PBEsol run on TaMoN2 in P-3m1, (11-20) surface, 7.2 Å film finished: DOS near EF (about ±0.2 eV) = 0.552 states/eV per atom
HSE12 run on LaYSbO2(100) surface in #107, 5.9-Å-thick slab finished: DOS near EF (about ±0.2 eV) = 0.193 states/eV per atom
r2SCAN run on Cr3CAs(110) surface in #63, 11.2-Å-thick slab (remark: not the ground state; doubtful) finished: DOS near EF (about ±0.2 eV) = 0.495 states/eV per atom, electron spin polarization in an energy window around EF = 12.86 %, largest on-site spin moment = 3.050 μ_B
HSE06 run on V3Cr3Ge2(10-10) surface in #155, 3.8-Å-thick slab finished: DOS near EF (about ±0.2 eV) = 0.522 states/eV per atom
MVS run on TaMoN(010) surface in #8, 5.9-Å-thick slab (remark: doubtful: the cells may differ in a second way, such as a distortion that only some of them made, so their differences needn't come from the stated change) finished: DOS near EF (about ±0.2 eV) = 0.530 states/eV per atom
PBEsol run on YMnC2 in P63/mmc, (11-20) surface, 5.0 Å film (remark: doubtful: the cells may differ in a second way, such as a distortion that only some of them made, so their differences needn't come from the stated change) finished: DOS near EF (about ±0.2 eV) = 0.460 states/eV per atom, electron spin polarization in an energy window around EF = -32.12 %
LDA run on YbVO4 in I41/amd, (100) surface, 3.5 Å film finished: DOS near EF (about ±0.2 eV) = 1.610 states/eV per atom, electron spin polarization in an energy window around EF = -98.17 %, largest on-site spin moment = 0.760 μ_B
r2SCAN+D3(BJ)+SOC run on Sc3RhAl3Sn2(10-10) surface in #189, 18.0-Å-thick slab finished: DOS near EF (about ±0.2 eV) = 0.376 states/eV per atom
PBEsol run on Nb2W(001) surface in #139, 4.9-Å-thick slab (remark: doubtful) finished: DOS near EF (about ±0.2 eV) = 1.125 states/eV per atom
HSE06 run on LaPdAg2In4 in #166 finished: DOS near EF (about ±0.2 eV) = 0.361 states/eV per atom
r2SCAN+SOC run on Ba3Sr2Ca in Cmmm finished: DOS near EF (about ±0.2 eV) = 1.375 states/eV per atom
HSE06 run on La3AuZn2 in P4/mmm finished: DOS near EF (about ±0.2 eV) = 0.677 states/eV per atom
HSE06 run on Y2Cu2Ga(100) surface in #15, 9.1-Å-thick slab finished: DOS near EF (about ±0.2 eV) = 0.668 states/eV per atom
r2SCAN run on Ta4Mn(110) surface in #87, 10.2-Å-thick slab finished: DOS near EF (about ±0.2 eV) = 0.810 states/eV per atom
vdW-DF-C09 run on MoNi5 in Cmmm, (100) surface, 7.1 Å film finished: DOS near EF (about ±0.2 eV) = 1.149 states/eV per atom
TASK run on CaPdZn2Ge in Imm2, (100) surface, 6.2 Å film (remark: doubtful: the cell's symmetry or starting geometry may have kept it from a lower structure) finished: DOS near EF (about ±0.2 eV) = 0.403 states/eV per atom
HSE06+D3(BJ) run on Ta2CrS6 in C2/m, sheet, 1 layer finished: DOS near EF (about ±0.2 eV) = 0.223 states/eV per atom, electron spin polarization in an energy window around EF = -44.12 %, largest on-site spin moment = 2.820 μ_B
PBEsol run on ZrAsS in Immm, (100) surface, 7.2 Å film finished: DOS near EF (about ±0.2 eV) = 0.245 states/eV per atom
r2SCAN+rVV10 run on Ti3MoCo2Si3(010) surface in #38, 5.4-Å-thick slab finished: DOS near EF (about ±0.2 eV) = 0.634 states/eV per atom, electron spin polarization in an energy window around EF = 16.30 %, largest on-site spin moment = 1.573 μ_B
r2SCAN run on Ba2IrO4(100) surface in #139, 6.0-Å-thick slab finished: DOS near EF (about ±0.2 eV) = 0.805 states/eV per atom
r2SCAN run on Ti6CoCu in I4/mmm, (100) surface, 6.3 Å film finished: DOS near EF (about ±0.2 eV) = 1.258 states/eV per atom
PBEsol run on TiNiAl2 in P3m1, (11-20) surface, 7.0 Å film finished: DOS near EF (about ±0.2 eV) = 0.807 states/eV per atom
r2SCAN+SOC run on La3Cu(100) surface in #62, 7.0-Å-thick slab finished: DOS near EF (about ±0.2 eV) = 1.307 states/eV per atom
HSE06 run on CaPdAuGa2 in P4/nmm finished: DOS near EF (about ±0.2 eV) = 0.372 states/eV per atom
vdW-DF2 run on Y5CuIn4(110) surface in #123, 4.9-Å-thick slab finished: DOS near EF (about ±0.2 eV) = 1.021 states/eV per atom
SG4 run on Sc2RuZn2 in #139 (remark: doubtful) finished: DOS near EF (about ±0.2 eV) = 0.312 states/eV per atom
r2SCAN+rVV10 run on Mn2TiSe4 in #8 finished: DOS near EF (about ±0.2 eV) = 0.272 states/eV per atom, electron spin polarization in an energy window around EF = 85.83 %, largest on-site spin moment = 4.428 μ_B
r2SCAN run on IrAl3 in #194 finished: DOS near EF (about ±0.2 eV) = 0.205 states/eV per atom
PBEsol run on MoCo3Al2 in #123 finished: DOS near EF (about ±0.2 eV) = 0.491 states/eV per atom, shear modulus (VRH average) = 136.3 GPa, Hill-averaged Young's modulus = 339.6 GPa, C11 = 397.6 GPa, C12 = 119.8 GPa, C13 = 159.7 GPa
PBEsol run on Pt3Bi4Te2 in P31m, (10-10) surface, 18.3 Å film finished: DOS near EF (about ±0.2 eV) = 0.462 states/eV per atom
HSE06 run on SrMgAu5 in I-4m2, (100) surface, 14.3 Å film finished: DOS near EF (about ±0.2 eV) = 0.225 states/eV per atom
TM run on Ca2N2S(010) surface in #15, 5.8-Å-thick slab finished: DOS near EF (about ±0.2 eV) = 0.502 states/eV per atom